DFT results

[HSE06 on r²SCAN+rVV10 geometries] t-Hf₀.₅Zr₀.₅O₂ (001) slab in vacuum (P42/nmc, 6 cation layers), layered order with alternate Hf and Zr planes, 3.6 × 3.6 × 5.2 Å reference cell for indices, -1.5% biaxial lattice strain, no surface passivation (remark: not checked against measurements; the k-mesh can miss a band edge): bulk-referenced electron affinity (average of the two surfaces) = 2.91 eV
[one-shot HSE06 on r²SCAN+rVV10 orbitals and geometries] substrate-free ZrO₂ film 5 cation layers thick, cut parallel to the (1̄01) plane of the monoclinic P21/c crystal, pristine surface (remark: not checked against measurements; the k-mesh can miss a band edge): bulk-referenced electron affinity (average of the two surfaces) = 2.34 eV
[r²SCAN+rVV10] free-standing (101) slab of polar orthorhombic (Pca21) HfO₂ with 8 cation layers, polar axis [001], adsorbed species: OH⁻ (positive face) and H⁺ (negative face), 2 each per 36 Å² (remark: not checked against measurements; sensitive to the arrangement of H; the k-mesh can miss a band edge): electron affinity χ of the positively poled surface, referenced to the bulk conduction band minimum = 0.47 eV, bulk-referenced electron affinity (negative polarization face) = 0.47 eV